Simulation summary

Compound	System	Functional	Remark	ΔE_B(N 1s) relative to gas-phase 3DMAS (N bound to 2 C and Si) [eV]
amorphous SiO2 with 4.1 OH groups/nm²	N atom (in C4H13N2Si; bonded to 2 C and Si; accepting an H bond from O) of the adsorbed product of the step O-H* + SiH(NMe2)3 → O-SiH(NMe2)2* + HNMe2, at a coverage of 0.69/nm²	HSE06 ΔSCF on r²SCAN+rVV10 geometries	not checked against measurements; one small patch, and a learned potential made the glass; the surface is metastable, as it has a lower form; the product may have lower forms	0.89